Simulation summary

r²SCAN run on Li2ScOsO6 (space group P2_1/c) finished: site moments (Os) = 0.45 μB
r²SCAN run on RbLiTiS3 (space group C2/c) finished: energy above hull = 0.0 meV/atom, cohesive energy = 4.22 eV/atom, density = 2.84 g/cm³
r²SCAN run on Mg9Ge5 (space group R-3) finished: electron effective mass = 0.23 electron masses
r²SCAN run on BaCu2(AsO4)2 (space group P-1) finished: elastic constant (C45) = 5.1 GPa, elastic constant (C46) = 4.3 GPa, elastic constant (C56) = 1.2 GPa
r²SCAN run on ScHf5P6 (space group C2/m) finished: nearest neighbours (Hf–P) = 2.61 Å, nearest neighbours (Sc–P) = 2.62 Å
r²SCAN run on La6AuIn2 (space group P-62m) finished: shear modulus = 16.1 GPa, Young's modulus = 42.0 GPa, Poisson ratio = 0.31, density = 7.10 g/cm³, hydrostatic bulk modulus = 35.5 GPa, universal anisotropy index = 0.45
r²SCAN run on Ba2Au4Ge3Si (space group P-4m2) finished: reflectance (450 nm) = 48 %, reflectance (550 nm) = 47 %, reflectance (633 nm) = 52 %, reflectance (650 nm) = 54 %
HSE run on C9H12O8Zn (space group P-1) finished: theoretical least direct gap = 3.64 eV, theoretical band gap with spin-orbit coupling = 3.61 eV
r2SCAN+rVV10 run on Sr5P4 (space group Cmce) finished: elastic constant (C44) = 23.3 GPa, elastic constant (C55) = 34.6 GPa, elastic constant (C66) = 17.9 GPa
r2SCAN+rVV10 run on Ga2GeTe4 (space group I-42m) finished: colour CIELAB (L*) = 66, colour CIELAB (a*) = 1, colour CIELAB (b*) = -5, colour CIELAB (C*) = 5
r2SCAN+rVV10 run on La6Sb2PSe3 (space group C2/m) finished: elastic constant (C44) = 70.7 GPa, elastic constant (C55) = 30.5 GPa, elastic constant (C66) = 26.7 GPa, elastic constant (C15) = 20.0 GPa, elastic constant (C25) = -10.2 GPa, elastic constant (C35) = -7.6 GPa
r2SCAN+rVV10 run on Ba2In2Sb3 (space group C2/m) finished: theoretical band gap with spin-orbit coupling = 0.00 eV
r2SCAN+rVV10 run on BaZrSe2S (space group P4/mmm) finished: band centre from the valence band top (filled shells, S 3p) = -2.52 eV
r²SCAN run on Ti4Zn2O (space group Fd-3m) finished: mean Bader basin volume (Ti) = 11.9 Å³, mean Bader basin volume (Zn) = 19.1 Å³, mean Bader basin volume (O) = 10.4 Å³
r2SCAN+rVV10 run on Pa2ZrSe6 (space group C2/m) finished: magnetic moment = 0.00 μB per atom
r²SCAN run on Hf4ZnGa11 (space group P4mm) finished: mean Bader basin volume (Hf) = 14.8 Å³, mean Bader basin volume (Zn) = 15.2 Å³, mean Bader basin volume (Ga) = 17.4 Å³